{"formula": "Y3GeTe2", "sg": "C2/m, #12", "case": "I atom occupying a Te lattice site (site 1 of 3), 1/12 substitution", "xc": "HSEsol", "density of states N(E) averaged over approximately EF ± 0.4 eV [states/eV per atom]": 0.291}
{"formula": "Pt3Ni4", "sg": "R-3m, #166", "case": "(11-20) face, slab thickness = 5.3 Å", "xc": "DFT (r2SCAN)", "net spin moment [Bohr magnetons per atom]": 0.58}
{"formula": "Cu2CdGeSeTe3", "sg": "Cm, #8", "case": "(010) face, slab thickness = 12.8 Å", "xc": "DFT-PBEsol", "conduction band minimum below the vacuum level [eV]": 4.48}
{"formula": "LaRhSn2", "sg": "C2/m, #12", "xc": "DFT (r2SCAN)", "density of states N(E) averaged over approximately EF ± 0.4 eV [states/eV per atom]": 0.452}
{"formula": "GaSeS", "sg": "P1", "case": "neutral Se vacancy (2-fold site), 36-atom cell", "xc": "DFT (r2SCAN)", "mean radial displacement of the defect's first coordination shell (positive outward) [Å]": -0.485, "maximum host-atom displacement Δr_max [Å]": 0.868}
{"formula": "Sc2ZrO", "sg": "P63/mmc, #194", "case": "(10-10) face, slab thickness = 5.4 Å", "xc": "hybrid DFT (HSE06)", "remark": "doubtful: the average over energy may be far from the value at the Fermi level itself, and can even change the other way", "density of states N(E) averaged over approximately EF ± 0.2 eV [states/eV per atom]": 0.831}
{"formula": "Cs3BP2", "sg": "C2/c, #15", "case": "(110) face, slab thickness = 19.8 Å", "xc": "DFT (r2SCAN)", "surface energy γ [J m-2]": 0.20}
{"formula": "InSc2AlO6", "sg": "Cm, #8", "xc": "DFT (r2SCAN)", "cell volume per atom [Å3/atom]": 11.6}
{"formula": "TaAu5", "sg": "C2/m, #12", "case": "(100) face, slab thickness = 11.9 Å", "xc": "vdW-DF3-opt1", "vacuum work function [eV]": 4.80}
{"formula": "SrInN", "sg": "P4/nmm, #129", "case": "(100) face, slab thickness = 7.7 Å", "xc": "hybrid DFT (HSE06)", "remark": "doubtful: the gap is so narrow that the bands may be crossed or inverted", "calculated direct band gap [eV]": 0.854}
{"formula": "HMnOCl", "sg": "Cmc21, #36", "case": "Zn atom occupying a Mn lattice site, 1/8 substitution", "xc": "DFT-PBEsol", "energy of substitution [eV]": -0.25}
{"formula": "In4SnTe5", "sg": "I4/mmm", "case": "(100) surface, 8.8 Å film", "xc": "DFT-PBEsol", "vacuum work function [eV]": 4.47}
{"formula": "MnAl2", "sg": "Fddd, #70", "case": "neutral Mn monovacancy, periodic cell with 24 atoms", "xc": "hybrid DFT (HSE06)", "density of states N(E) averaged over approximately EF ± 0.4 eV [states/eV per atom]": 0.442, "spin polarisation of the electronic states near the Fermi level [%]": -38.79, "M_tot per cell [μ_B]": 20.28, "maximum spin magnetic moment on a single atom [μ_B]": 3.638}
{"formula": "La2TiRh4Si3", "sg": "C222, #21", "case": "Al atom occupying a Si lattice site (5-fold site), 1/9 substitution", "xc": "DFT (r2SCAN)", "unit cell dimension a [Å]": 5.895, "lattice parameter b [Å]": 5.899, "c-axis length [Å]": 10.37, "doped-site bond distance d_avg, averaged over the 5 nearest neighbours [Å]": 2.504, "volumetric strain based on volume per atom [%]": 0.703}
{"formula": "BaLaSr2Zn", "sg": "Cmcm, #63", "xc": "DFT (r2SCAN)", "cell volume per atom [Å3/atom]": 43.9}
{"formula": "RbAu3Sn", "sg": "R3m, #160", "xc": "DFT-PBEsol", "calculated E_gap [eV]": 0.00}